At the transition-state theory on HSE06-D3(BJ)//r²SCAN+rVV10 level, the reaction [C5H9O2]* + HfCp(NMe2)3 → NMe2* + [C5H9O2]Hf(C5H5)(NMe2)2* (HfCp(NMe2)3 = (cyclopentadienyl)tris(dimethylamido)hafnium) at a full inhibitor layer of pivalic acid (bound by tBuCOOH + OH* → C5H9O2* + H2O; 3.3 per nm²), less one molecule per cell, on a-HfO2 with a surface OH coverage of 6.7 per nm² (1.19 nm² surface unit cell, gas-phase pressure of 10 Pa) (remark: not checked against measurements; a product has no bond to the surface, and might desorb; an unconfirmed saddle; one patch of a glass that a learned potential made; with estimated vibrations) shows a lg(k_rev/s⁻¹), T = 250 °C of -5.1. At the HSE06-D3(BJ)//r²SCAN+rVV10 level, (tert-butylimido)tris(dimethylamido)tantalum adsorbed on a-SiO2 with a surface OH coverage of 4.1 per nm² (1.45 nm² supercell) (remark: not checked against measurements; one patch of a glass that a learned potential made; the slab has a lower form) shows a ΔE_ads for the molecularly adsorbed state (negative = stable) of -1.52 eV. At the LAK + Landauer transport level, silver incorporated on the aluminum sublattice at the Σ5 (310) symmetric tilt grain boundary about [001] in CsCl-type NiAl (solute coverage 1.29 atoms/nm²) (remark: the same calculation in r2SCAN missed its lab check on pure metals' clean boundaries; may not be converged) shows a ΔRA relative to the clean boundary of 0.004 fΩ m², an areal resistance of 0.599 fΩ m², a mean electron reflectance of 37.4 % and an area-normalized Landauer conductance of 0.6248 ×10¹⁵ S/m². According to PBEsol ΔSCF on r²SCAN+rVV10 geometries, a C atom (in C7H20NSi, which has no bond to the surface; bonded to 2 H, C and N; one of 2 alike) of reacted SiMe3(NEt2) (turned into C7H20NSi (with H from the slab, with no bond to the surface)) on (0001) surface of ruthenium with every fcc hollow occupied by one hydrogen atom (adsorbed at an areal density of 0.99/nm²) (remark: not checked against measurements; other products may be lower; the hole is probably overscreened in this small cell) has a core-level C 1s binding-energy shift (relative to C bonded to 2 H, N and C in gaseous SiMe3(NEt2), after adding the adsorbate-free surface's work function) of 0.70 eV. According to r²SCAN+rVV10, a free-standing (100) film of 8 cation layers cut from body-centred tetragonal (P42/mnm) AlN (clean slab, indexed to a 5.3 × 5.3 × 3.1 Å bulk cell) (remark: not checked against measurements) has a mean surface M–(μ_3-N) bond distance of 1.79 Å, a ⟨q_Bader⟩ of surface N_3c of -2.35 e, a mean surface M–(μ_4-N) bond distance of 1.88 Å and a ⟨q_Bader⟩ of surface N_4c of -2.42 e. At the r²SCAN+rVV10//rev-vdW-DF2 level, the bond scission of adsorbed SiBrCH3 that gives CH3* and SiBr* on Si-terminated MoSi2(112) with the tetragonal crystal structure (remark: not checked against measurements; the surface itself rearranges) shows a ΔE of reaction with adsorbates at infinite separation of -0.17 eV. According to DFT-r2SCAN, the 10 non-hydroxyl O atoms (those within 4 Å of the defect) at interstitial H (charge +1; as a hydroxyl; nearest metals In at 2.6 Å, Zn at 2.7 Å, Zn at 2.7 Å, Zn at 2.7 Å and Ga at 3.3 Å) in low-density amorphous structure of InGaZnO4 at 5.24 grams per cubic centimetre (remark: not checked against measurements; a learned potential made the glass; without the cell's charged background, about 0.2 eV higher per unit of positive charge) has a site-averaged initial-state O 1s CLBE shift relative to the same sites without the defect of 0.14 eV. At the PBEsol on r²SCAN+rVV10 geometries level, an MFM capacitor of tetragonal (P4mm) BaTiO3 (001) with its TiN(001) top and bottom electrodes shorted (17 cation planes thick, ending in TiO2, rock-salt TiN strained to fit the film, abrupt single-domain model) (remark: the same calculation in r2SCAN+rVV10 missed its lab check; the electrode is strained by up to 6.1%; carriers spilled into the film in r2SCAN+rVV10, so barriers and fields reflect a pinned band edge, not the interface; includes any change in the interface's bonding) shows a ΔΦB for electrons (P away from electrode − P toward electrode) of 0.18 eV.